ZnGa2In (#47) by SevenNet-l3i5 (machine-learned potential) (remark: doubtful: it relaxed to a cell whose proportions differ from the given one's by over 8%) -> volume 20.3 Å³ per atom
ordered BeCdS0.5Te1.5 (#25) by HISS -> volume 25.7 Å³ per atom
In4Co (#221) by rev-vdW-DF2 -> volume 24.6 Å³ per atom
Zn2SnO4 (zinc orthostannate) (#121) by PET-OMat-S (machine-learned potential) -> volume 15.1 Å³ per atom
FeVF6 (#148), +1% biaxial strain parallel to (0001) by r2SCAN meta-GGA -> volume 12.8 Å³ per atom
PtV3Hf2 (#166), -1.5% strain applied along the [0001] axis by r2SCAN meta-GGA (remark: without LO-TO splitting) -> top optical phonon 338 cm⁻¹
Ag5Pt2 (#12) by DFT (PBEsol) -> density of states within about 0.2 eV of the Fermi level 0.335 states/eV per atom, shear modulus (Hill average) 46.45 GPa, Young's modulus (Hill average) 126.8 GPa, Poisson's ratio (Hill average) 0.365, longitudinal speed of sound in a polycrystal 3.987 km/s, transverse speed of sound in a polycrystal 1.840 km/s
SnSi6C (#111), +1.2% biaxial strain parallel to (001) by HSEsol -> energy relative to the unstrained cell 3.009 meV/atom, mean in-plane stress, positive in tension 2.157 GPa
InGaSSe (R3m), -2% biaxial strain in the (0001) plane by r2SCAN+D3(BJ) -> lattice constant a 3.712 Å, lattice constant c 24.63 Å, density 5.009 g/cm³, mean distance to the nearest neighbour 2.475 Å, shortest distance from Se to its first shell of neighbours 2.580 Å, longest distance from Se to its first shell of neighbours 2.580 Å
BiN2F5 (#71), shear strain of +3.6% between the [010] and [100] directions by evGW0@r2SCAN -> computed band gap 6.99 eV
FeInB2O6 (#148), -1% strain applied along the [11-20] axis by HSE06 hybrid DFT (remark: not the ground state) -> largest spin moment on one atom 4.241 μB, energy relative to the unstrained cell 0.850 meV/atom, uniaxial stress, positive in tension -2.796 GPa
Cu3Mg2S4Te (#160), -3% strain applied along the [0001] axis by DFT-LDA -> volume 19.9 Å³ per atom